compound & space group & functional & remark & result \\
\hline
Ga4GeSb2Te & I-42m & PET-MAD-S 1.6 (machine-learned potential) & - & elastic stiffness constant C44 38.71 GPa; VRH Poisson's ratio 0.256; polycrystalline longitudinal sound velocity 4.055 km/s; polycrystalline transverse sound velocity 2.324 km/s; θ_D from elastic constants 254.0 K \\
Al4Ir5Mo & P4/mmm & PET-OMAD-S (machine-learned potential) & - & elastic stiffness constant C44 155.7 GPa; VRH Poisson's ratio 0.286; polycrystalline longitudinal sound velocity 5.363 km/s; polycrystalline transverse sound velocity 2.937 km/s; θ_D from elastic constants 408.4 K \\
Ag5Pt3 & R-3m & PBEsol & - & elastic stiffness constant C44 36.71 GPa; VRH Poisson's ratio 0.366; polycrystalline longitudinal sound velocity 4.080 km/s; polycrystalline transverse sound velocity 1.873 km/s; θ_D from elastic constants 250.2 K \\
Al2Co3Ga & P4/mmm & MACE-MPA-0 (machine-learned potential) & - & elastic stiffness constant C44 128.9 GPa; VRH Poisson's ratio 0.266; polycrystalline longitudinal sound velocity 6.747 km/s; polycrystalline transverse sound velocity 3.809 km/s; θ_D from elastic constants 555.6 K \\
SeSr3Te2 & P-3m1 & MACE-MPA-0 (machine-learned potential) & - & elastic stiffness constant C44 28.06 GPa; VRH Poisson's ratio 0.238; polycrystalline longitudinal sound velocity 3.727 km/s; polycrystalline transverse sound velocity 2.185 km/s; θ_D from elastic constants 219.2 K \\
NaGaGeO4 & I-4 & MACE-MPA-0 (machine-learned potential) & - & elastic stiffness constant C44 32.64 GPa; VRH Poisson's ratio 0.278; polycrystalline longitudinal sound velocity 4.728 km/s; polycrystalline transverse sound velocity 2.623 km/s; θ_D from elastic constants 351.9 K \\
Al2MoPt & P4/mmm & SevenNet-l3i5 (machine-learned potential) & - & elastic stiffness constant C44 73.14 GPa; VRH Poisson's ratio 0.377; polycrystalline longitudinal sound velocity 5.155 km/s; polycrystalline transverse sound velocity 2.288 km/s; θ_D from elastic constants 311.7 K \\
NiPtSn2 & P-3m1 & SevenNet-0 (machine-learned potential) & - & elastic stiffness constant C44 38.67 GPa; VRH Poisson's ratio 0.415; polycrystalline longitudinal sound velocity 3.706 km/s; polycrystalline transverse sound velocity 1.415 km/s; θ_D from elastic constants 177.8 K \\
CsRbO & F-43m & PBEsol & - & elastic stiffness constant C44 0.49 GPa; VRH Poisson's ratio 0.390 \\
F6KRu & R-3 & HISS & - & elastic stiffness constant C44 9.48 GPa; maximum site-projected spin moment 1.966 μB; VRH Poisson's ratio 0.243; polycrystalline longitudinal sound velocity 2.394 km/s; polycrystalline transverse sound velocity 1.395 km/s; θ_D from elastic constants 162.5 K \\
CaGaNi2Si & I4mm & PET-OMat-S (machine-learned potential) & - & elastic stiffness constant C44 43.72 GPa; VRH Poisson's ratio 0.342; polycrystalline longitudinal sound velocity 4.930 km/s; polycrystalline transverse sound velocity 2.415 km/s; θ_D from elastic constants 319.1 K \\
SnVAsO6 & P312 & PET-OMat-S (machine-learned potential) & not the ground state & elastic stiffness constant C44 96.33 GPa; VRH Poisson's ratio 0.319; polycrystalline longitudinal sound velocity 6.723 km/s; polycrystalline transverse sound velocity 3.467 km/s; θ_D from elastic constants 520.9 K \\